According to HSE06, W on Ga's site with added H near the interface of amorphous Al2O3 on β-Ga2O3(-201) (β-Ga₂O₃, d = 2.3 Å from interface 1) (remark: one site in one model; the passivant doesn't stay bonded at the defect; its depth differs with its charge; this method missed its lab check) has an isotropic W-183 hyperfine coupling of the atom with the most spin (charge state +1) of -131.1 MHz.